Relaxed structures from a DFT study of Si on Sb's site at the Ga core of the 30° Shockley partial in GaSb (F-43m)

They can include metastable forms and reference structures, such as a clean host or a free molecule. Learned potentials proposed many of the starting structures, and made any amorphous part.

The defect in the dipole's cell (Ga288Sb287Si, charge +1), relaxed in r2SCAN:
576
Lattice="23.1983 -21.2788 1.0439 21.9976 21.2788 -0.9209 0 0 17.3492" pbc="T T T"
Sb 13.511 10.185 -0.392
Ga 16.036 11.058 -0.258
Ga 31.075 11.062 -0.317
Sb 18.606 6.636 -0.197
Sb 26.129 6.623 -0.157
Ga 21.115 7.512 -0.161
Ga 28.618 7.512 -0.207
Sb 21.083 10.167 -0.181
Sb 28.59 10.161 -0.223
Ga 23.589 11.047 -0.172
Sb 16.059 13.723 -0.241
Ga 18.581 14.596 -0.159
Ga 26.088 14.587 -0.169
Sb 23.71 3.082 -0.068
Ga 18.677 3.984 -0.121
Ga 26.198 3.971 -0.089
Sb 23.588 13.703 -0.142
Sb 26.113 17.243 -0.095
Sb 18.632 17.256 -0.089
Ga 21.158 18.152 -0.049
Sb 21.355 -0.45 0.079
Ga 23.847 0.43 0.062
Ga 16.469 0.451 0.065
Sb 14.025 -0.481 0.153
Ga 14.043 -3.143 0.305
Ga 29.077 -3.121 0.281
Sb 31.695 -7.513 0.44
Sb 34.22 -3.904 0.445
Ga 11.61 -6.823 0.498
Ga 34.22 -6.586 0.541
Sb 11.63 -4.21 0.506
Sb 9.08 -7.584 0.635
Ga 6.602 -3.132 0.765
Ga 36.763 -3.065 0.896
Sb 6.643 -0.455 0.921
Ga 4.206 0.478 1.028
Sb 44.563 -0.458 1.15
Ga 42.083 0.449 1.205
Sb 4.564 3.118 1.295
Sb 36.907 -0.404 1.356
Ga 7.121 3.985 1.37
Sb 7.18 6.645 1.477
Ga 37.313 4.07 1.61
Sb 37.358 6.705 1.653
Ga 9.717 7.494 1.693
Sb 12.362 3.045 1.832
Sb 34.832 3.23 1.844
Ga 32.343 7.594 1.824
Sb 32.337 10.225 1.835
Ga 12.257 11.087 1.758
Sb 14.81 6.636 1.863
Sb 17.308 10.175 1.924
Sb 10.367 -0.674 2.004
Ga 14.869 3.977 1.951
Ga 29.932 3.987 2.037
Sb 22.374 6.625 2.02
Sb 29.881 6.641 1.952
Ga 17.329 7.516 1.954
Ga 24.874 7.505 2.013
Sb 24.839 10.158 1.995
Ga 27.336 11.039 1.955
Ga 19.823 11.052 1.983
Sb 19.835 13.711 2.012
Sb 27.327 13.69 1.982
Ga 22.345 14.594 2.037
Sb 19.948 3.091 2.074
Sb 27.456 3.085 2.087
Ga 22.448 3.971 2.089
Sb 22.39 17.252 2.113
Ga 24.898 18.149 2.099
Sb 25.12 -0.462 2.24
Sb 32.509 -0.453 2.201
Ga 27.599 0.432 2.222
Ga 22.764 -17.266 2.334
Sb 17.623 -0.446 2.295
Ga 12.738 0.438 2.264
Ga 20.114 0.443 2.252
Sb 20.258 -18.168 2.364
Sb 22.834 -14.611 2.422
Ga 25.347 -13.727 2.436
Ga 22.836 -6.643 2.444
Sb 22.777 -3.989 2.378
Ga 17.765 -3.098 2.4
Ga 25.281 -3.114 2.387
Ga 17.854 -13.697 2.487
Sb 17.857 -11.05 2.516
Sb 25.371 -11.07 2.472
Ga 20.357 -10.172 2.47
Ga 27.887 -10.194 2.521
Sb 20.333 -7.52 2.456
Sb 27.879 -7.536 2.5
Ga 15.319 -6.654 2.535
Sb 15.281 -4.001 2.483
Sb 30.353 -3.995 2.499
Ga 32.862 -3.081 2.547
Ga 30.397 -6.657 2.582
Ga 10.334 -3.263 2.611
Sb 32.942 -11.106 2.689
Ga 12.849 -10.207 2.661
Sb 12.837 -7.567 2.692
Sb 35.476 -7.514 2.747
Ga 34.803 0.706 2.651
Ga 7.822 -6.714 2.821
Sb 7.837 -4.071 2.88
Ga 38.007 -6.665 2.968
Sb 38.062 -4.001 3.04
Ga 8.102 0.448 2.986
Ga 40.606 -3.135 3.144
Sb 3.042 -0.462 3.198
Ga 0.572 0.455 3.251
Sb 40.879 -0.476 3.366
Ga 38.419 0.403 3.434
Sb 8.429 3.063 3.525
Sb 38.543 3.091 3.708
Ga 36.112 7.575 3.839
Ga 10.997 3.879 3.924
Sb 10.994 6.569 3.895
Ga 33.619 4.183 3.998
Sb 33.592 6.789 3.986
Ga 13.515 7.494 4.008
Sb 13.516 10.172 3.955
Ga 31.084 11.072 4.026
Sb 18.598 6.631 4.142
Ga 28.628 7.52 4.126
Sb 28.595 10.171 4.115
Ga 16.039 11.049 4.083
Sb 16.062 13.714 4.104
Sb 16.154 3.092 4.166
Sb 31.211 3.091 4.179
Ga 18.669 3.975 4.221
Sb 26.138 6.625 4.182
Ga 21.108 7.51 4.179
Sb 21.082 10.168 4.157
Ga 23.589 11.05 4.166
Sb 23.597 13.708 4.196
Ga 18.583 14.587 4.187
Ga 26.101 14.595 4.169
Sb 26.144 17.254 4.241
Sb 23.716 3.084 4.272
Ga 26.204 3.971 4.25
Sb 18.64 17.245 4.269
Ga 21.157 18.145 4.301
Sb 21.403 -0.451 4.416
Sb 28.816 -0.464 4.429
Ga 16.302 0.448 4.433
Ga 23.888 0.434 4.406
Ga 31.281 0.412 4.376
Sb 23.998 -18.163 4.494
Ga 26.521 -17.263 4.515
Ga 21.523 -3.103 4.541
Sb 13.798 -0.473 4.545
Ga 19.025 -17.262 4.552
Sb 19.089 -14.607 4.633
Sb 26.597 -14.608 4.608
Ga 21.59 -13.719 4.599
Sb 21.604 -11.063 4.635
Ga 24.112 -10.183 4.637
Sb 24.094 -7.528 4.622
Ga 19.083 -6.64 4.627
Sb 19.029 -3.988 4.567
Sb 26.55 -4.002 4.582
Ga 14.013 -3.122 4.645
Ga 29.056 -3.112 4.632
Ga 29.121 -13.729 4.679
Sb 29.159 -11.066 4.705
Ga 16.611 -10.172 4.696
Sb 16.588 -7.525 4.689
Ga 26.606 -6.657 4.654
Sb 14.123 -11.073 4.791
Ga 31.685 -10.188 4.83
Sb 31.699 -7.511 4.778
Ga 11.546 -6.643 4.846
Sb 34.243 -3.891 4.792
Ga 34.22 -6.581 4.877
Sb 11.523 -3.975 4.859
Sb 9.069 -7.563 4.978
Ga 6.659 -3.147 5.098
Ga 36.816 -3.101 5.213
Sb 6.902 -0.48 5.204
Ga 34.903 0.702 5.179
Ga 4.398 0.449 5.328
Sb 44.526 -0.465 5.523
Sb 37.195 -0.472 5.615
Ga 42.065 0.454 5.577
Sb 4.589 3.107 5.624
Ga 7.134 3.976 5.689
Sb 7.19 6.64 5.802
Ga 37.352 4.081 5.888
Sb 37.373 6.714 5.978
Ga 9.723 7.494 6.024
Sb 34.888 3.207 6.071
Ga 12.255 11.091 6.095
Sb 12.322 3.025 6.189
Sb 14.796 6.62 6.212
Ga 32.344 7.595 6.177
Sb 32.338 10.226 6.185
Ga 14.848 3.953 6.299
Ga 29.942 3.983 6.324
Sb 29.882 6.639 6.289
Ga 17.319 7.505 6.295
Ga 24.874 7.505 6.346
Sb 17.304 10.166 6.266
Sb 24.837 10.157 6.332
Ga 19.82 11.046 6.324
Ga 27.334 11.036 6.293
Sb 27.321 13.685 6.327
Sb 19.95 3.092 6.41
Sb 27.464 3.083 6.427
Ga 22.448 3.972 6.425
Sb 22.375 6.625 6.355
Sb 19.838 13.706 6.355
Ga 22.348 14.593 6.374
Ga 24.906 18.155 6.432
Sb 32.774 -0.386 6.466
Sb 22.396 17.252 6.455
Sb 17.65 -0.452 6.568
Sb 25.125 -0.459 6.609
Ga 20.131 0.444 6.554
Ga 27.609 0.431 6.596
Sb 20.258 -18.162 6.699
Ga 22.765 -17.261 6.675
Sb 22.784 -3.986 6.725
Ga 17.763 -3.104 6.723
Ga 25.291 -3.112 6.738
Sb 22.834 -14.606 6.76
Ga 17.867 -13.691 6.815
Ga 25.345 -13.715 6.776
Sb 25.375 -11.059 6.809
Ga 20.362 -10.168 6.81
Sb 20.335 -7.516 6.8
Sb 27.894 -7.52 6.837
Ga 22.838 -6.64 6.787
Sb 15.281 -4.006 6.802
Sb 30.385 -3.967 6.829
Ga 12.571 0.422 6.765
Sb 17.862 -11.045 6.855
Ga 27.893 -10.181 6.862
Ga 15.324 -6.657 6.859
Ga 30.416 -6.636 6.923
Ga 32.899 -3.031 6.892
Sb 32.943 -11.106 7.026
Ga 12.849 -10.211 6.956
Sb 12.84 -7.573 6.955
Sb 35.471 -7.509 7.087
Ga 10.304 -3.257 7.137
Ga 7.815 -6.723 7.174
Ga 38.006 -6.678 7.313
Sb 7.813 -4.084 7.257
Sb 38.059 -4.016 7.389
Ga 40.597 -3.134 7.492
Sb 3.089 -0.453 7.477
Ga 7.933 0.475 7.492
Ga 0.61 0.455 7.556
Sb 10.289 -0.666 7.749
Sb 40.838 -0.469 7.739
Ga 38.393 0.492 7.784
Sb 8.391 3.087 7.882
Sb 38.543 3.145 8.033
Sb 10.984 6.579 8.238
Ga 36.118 7.59 8.161
Ga 10.976 3.894 8.273
Ga 33.625 4.062 8.254
Sb 33.629 6.705 8.299
Ga 13.506 7.507 8.349
Sb 13.508 10.187 8.299
Ga 16.037 11.049 8.423
Ga 31.075 11.063 8.369
Sb 16.062 13.713 8.449
Sb 16.171 3.088 8.502
Sb 31.193 3.108 8.509
Sb 18.603 6.637 8.48
Sb 26.13 6.623 8.519
Ga 21.113 7.513 8.515
Ga 28.62 7.511 8.458
Sb 21.082 10.167 8.497
Sb 28.59 10.16 8.451
Ga 23.587 11.047 8.504
Sb 23.587 13.703 8.537
Ga 18.582 14.592 8.525
Ga 26.087 14.588 8.509
Ga 31.463 0.461 8.64
Sb 23.711 3.082 8.608
Ga 18.673 3.985 8.555
Ga 26.201 3.971 8.58
Sb 26.114 17.243 8.584
Sb 18.632 17.254 8.618
Ga 21.16 18.149 8.644
Sb 28.961 -0.46 8.742
Ga 16.464 0.451 8.74
Sb 24.006 -18.162 8.828
Ga 26.53 -17.265 8.844
Sb 14.02 -0.481 8.828
Sb 21.357 -0.449 8.762
Ga 23.85 0.43 8.752
Ga 19.045 -17.253 8.892
Sb 26.602 -14.609 8.938
Ga 21.596 -13.714 8.939
Sb 19.012 -3.983 8.905
Sb 26.589 -3.984 8.924
Ga 21.508 -3.101 8.876
Sb 19.093 -14.599 8.97
Ga 29.129 -13.738 9.01
Sb 21.613 -11.058 8.973
Sb 29.161 -11.071 9.041
Ga 16.602 -10.172 9.032
Ga 24.121 -10.176 8.976
Sb 16.573 -7.523 9.028
Sb 24.109 -7.519 8.959
Ga 19.07 -6.636 8.966
Ga 26.622 -6.643 8.992
Ga 14.038 -3.142 8.979
Ga 29.115 -3.115 8.986
Sb 14.101 -11.045 9.125
Sb 31.697 -7.509 9.123
Ga 31.684 -10.186 9.167
Ga 11.609 -6.823 9.174
Ga 34.221 -6.585 9.228
Sb 11.627 -4.21 9.181
Sb 34.202 -3.895 9.167
Sb 9.079 -7.583 9.318
Ga 6.603 -3.13 9.444
Ga 36.768 -3.156 9.554
Sb 6.643 -0.453 9.603
Ga 4.206 0.479 9.714
Sb 37.098 -0.481 9.891
Sb 44.571 -0.461 9.856
Ga 42.093 0.449 9.916
Sb 4.565 3.119 9.973
Ga 7.122 3.987 10.046
Ga 37.381 4.096 10.238
Sb 7.181 6.647 10.153
Sb 37.371 6.726 10.309
Ga 34.852 0.704 10.422
Ga 9.717 7.499 10.369
Ga 12.247 11.112 10.442
Sb 12.36 3.044 10.507
Sb 34.874 3.297 10.462
Sb 14.81 6.636 10.541
Ga 32.365 7.558 10.486
Sb 32.347 10.199 10.51
Ga 14.867 3.977 10.627
Sb 29.887 6.646 10.621
Ga 17.327 7.518 10.632
Sb 17.307 10.176 10.607
Ga 27.336 11.039 10.628
Sb 10.364 -0.673 10.675
Sb 19.945 3.091 10.748
Ga 29.932 3.996 10.67
Sb 22.372 6.625 10.693
Ga 24.872 7.507 10.685
Sb 24.839 10.159 10.669
Ga 19.821 11.052 10.661
Sb 19.833 13.71 10.696
Sb 27.329 13.689 10.657
Ga 22.343 14.593 10.716
Sb 27.463 3.082 10.754
Ga 22.445 3.972 10.761
Sb 22.393 17.251 10.8
Ga 24.901 18.149 10.78
Sb 25.164 -0.456 10.912
Sb 32.628 -0.525 10.935
Ga 12.734 0.437 10.939
Ga 20.105 0.443 10.926
Ga 27.664 0.43 10.887
Sb 20.263 -18.164 11.041
Ga 22.772 -17.263 11.014
Sb 17.616 -0.448 10.968
Sb 22.838 -14.607 11.098
Ga 25.351 -13.722 11.112
Sb 25.378 -11.063 11.147
Ga 20.364 -10.167 11.144
Sb 20.338 -7.516 11.13
Ga 22.842 -6.638 11.118
Sb 22.785 -3.984 11.052
Ga 17.76 -3.1 11.073
Ga 25.291 -3.11 11.063
Ga 17.872 -13.689 11.154
Sb 17.863 -11.044 11.188
Ga 27.895 -10.182 11.198
Sb 27.895 -7.522 11.175
Ga 15.318 -6.656 11.209
Sb 15.277 -4.003 11.156
Sb 30.441 -3.972 11.189
Ga 12.851 -10.212 11.331
Ga 30.413 -6.636 11.275
Ga 10.335 -3.261 11.287
Sb 32.94 -11.101 11.366
Sb 12.837 -7.572 11.365
Ga 33.032 -3.188 11.45
Sb 35.448 -7.486 11.457
Ga 7.823 -6.712 11.5
Ga 37.986 -6.667 11.643
Sb 7.839 -4.07 11.558
Ga 8.105 0.453 11.663
Sb 38.006 -4.004 11.759
Ga 40.553 -3.137 11.833
Sb 3.041 -0.462 11.886
Ga 0.568 0.455 11.949
Sb 40.792 -0.466 12.051
Ga 38.331 0.489 12.118
Sb 8.433 3.066 12.201
Sb 38.531 3.143 12.39
Ga 36.127 7.565 12.51
Ga 11 3.883 12.599
Sb 10.995 6.573 12.57
Sb 13.512 10.181 12.629
Ga 33.579 4.11 12.657
Sb 33.617 6.737 12.655
Ga 13.514 7.503 12.682
Ga 31.091 11.06 12.696
Sb 16.154 3.091 12.84
Sb 18.598 6.63 12.818
Ga 28.627 7.522 12.795
Sb 21.083 10.166 12.832
Sb 28.597 10.171 12.786
Ga 23.589 11.049 12.84
Ga 16.033 11.064 12.761
Sb 16.043 13.731 12.788
Ga 26.103 14.594 12.843
Sb 23.716 3.085 12.939
Sb 31.164 3.117 12.855
Ga 18.668 3.975 12.895
Ga 26.203 3.974 12.915
Sb 26.138 6.626 12.851
Ga 21.108 7.51 12.853
Sb 23.599 13.707 12.872
Ga 18.567 14.595 12.862
Sb 18.62 17.257 12.947
Sb 26.151 17.253 12.917
Ga 21.142 18.15 12.976
Sb 21.404 -0.451 13.079
Sb 28.887 -0.474 13.098
Ga 16.299 0.447 13.106
Ga 23.89 0.434 13.061
Ga 31.354 0.478 13.051
Sb 24 -18.161 13.175
Ga 19.042 -17.257 13.231
Ga 26.523 -17.26 13.194
Sb 19.026 -3.989 13.238
Ga 21.52 -3.103 13.21
Sb 13.796 -0.474 13.22
Sb 19.088 -14.601 13.31
Sb 26.599 -14.603 13.285
Ga 21.593 -13.716 13.275
Sb 21.606 -11.06 13.31
Ga 24.115 -10.18 13.311
Sb 24.1 -7.523 13.296
Ga 26.613 -6.651 13.327
Ga 19.082 -6.641 13.301
Sb 26.567 -3.993 13.252
Ga 14.013 -3.122 13.32
Ga 29.089 -3.135 13.301
Ga 29.125 -13.72 13.354
Sb 29.167 -11.056 13.38
Ga 16.61 -10.177 13.37
Sb 16.587 -7.529 13.362
Sb 14.121 -11.081 13.463
Ga 31.692 -10.163 13.506
Sb 31.734 -7.486 13.455
Ga 11.548 -6.646 13.519
Sb 11.524 -3.977 13.533
Si 34.216 -3.933 13.515
Ga 34.214 -6.389 13.554
Sb 9.073 -7.572 13.651
Ga 6.664 -3.145 13.774
Ga 36.547 -3.201 13.876
Sb 6.91 -0.479 13.88
Ga 4.409 0.451 14.003
Sb 37.054 -0.521 14.242
Sb 44.474 -0.458 14.201
Ga 41.99 0.453 14.272
Sb 4.594 3.108 14.299
Ga 7.137 3.981 14.363
Sb 7.193 6.644 14.476
Ga 37.366 4.097 14.601
Sb 37.368 6.727 14.668
Ga 9.724 7.501 14.698
Ga 34.835 0.716 14.754
Sb 34.858 3.308 14.826
Ga 12.251 11.117 14.762
Sb 12.325 3.025 14.864
Sb 14.798 6.62 14.882
Ga 32.355 7.567 14.851
Sb 17.304 10.169 14.937
Sb 32.344 10.205 14.851
Ga 14.85 3.954 14.973
Ga 29.916 4.002 15.028
Sb 22.376 6.625 15.027
Sb 29.878 6.65 14.962
Ga 17.319 7.508 14.969
Ga 24.875 7.504 15.019
Sb 24.839 10.156 15.005
Ga 19.82 11.048 14.995
Ga 27.335 11.035 14.967
Sb 19.835 13.708 15.022
Sb 27.324 13.683 15
Ga 22.346 14.594 15.045
Sb 19.952 3.091 15.082
Sb 27.449 3.083 15.094
Ga 22.451 3.972 15.096
Sb 22.398 17.252 15.12
Ga 24.907 18.155 15.1
Sb 17.651 -0.452 15.238
Ga 20.133 0.443 15.221
Ga 27.6 0.43 15.235
Sb 25.118 -0.462 15.258
Sb 32.598 -0.501 15.253
Sb 20.244 -18.165 15.386
Ga 22.758 -17.263 15.353
Sb 22.828 -14.608 15.437
Sb 22.779 -3.988 15.393
Ga 32.977 -3.186 15.437
Ga 17.764 -3.104 15.396
Ga 25.284 -3.114 15.4
Ga 12.572 0.421 15.44
Ga 17.868 -13.69 15.497
Ga 25.341 -13.718 15.451
Sb 25.372 -11.062 15.484
Sb 17.86 -11.045 15.532
Ga 20.361 -10.169 15.485
Ga 27.89 -10.185 15.535
Sb 20.333 -7.517 15.474
Sb 27.889 -7.527 15.512
Ga 15.324 -6.66 15.533
Ga 22.837 -6.642 15.459
Sb 15.281 -4.008 15.475
Sb 30.4 -3.98 15.506
Ga 12.851 -10.218 15.632
Sb 12.84 -7.579 15.629
Ga 30.409 -6.644 15.584
Sb 32.945 -11.099 15.698
Sb 35.452 -7.483 15.731
Ga 7.818 -6.725 15.844
Ga 10.307 -3.257 15.812
Sb 7.817 -4.086 15.93
Ga 37.975 -6.64 15.994
Sb 37.988 -3.969 16.04
Sb 3.085 -0.453 16.138
Ga 40.541 -3.126 16.155
Ga 0.606 0.456 16.213
Ga 7.937 0.481 16.166
Sb 10.289 -0.666 16.424
Sb 40.71 -0.456 16.422
Ga 38.214 0.48 16.539
Sb 8.394 3.091 16.556
Sb 38.508 3.136 16.75
Ga 10.979 3.895 16.947
Sb 10.985 6.58 16.91
Ga 36.109 7.588 16.862
Sb 33.613 6.717 17.004
Ga 13.508 7.507 17.017
Ga 33.59 4.079 17.052
Sb 16.175 3.087 17.175
Sb 31.157 3.113 17.193
Sb 28.853 -0.468 17.418
Ga 31.311 0.467 17.366
Sb 24.006 -18.164 17.5
Ga 26.529 -17.266 17.517
Ga 21.508 -3.102 17.548
Ga 19.019 -17.263 17.574
Sb 26.6 -14.61 17.611
Ga 21.585 -13.721 17.616
Sb 21.605 -11.065 17.648
Sb 24.099 -7.528 17.633
Ga 19.069 -6.637 17.641
Sb 19.012 -3.983 17.578
Sb 26.562 -3.998 17.588
Sb 19.08 -14.607 17.653
Ga 29.128 -13.74 17.684
Sb 29.16 -11.074 17.714
Ga 16.599 -10.173 17.711
Ga 24.113 -10.183 17.65
Sb 16.572 -7.523 17.704
Ga 26.61 -6.654 17.662
Sb 14.098 -11.047 17.806
Ga 31.683 -10.188 17.84
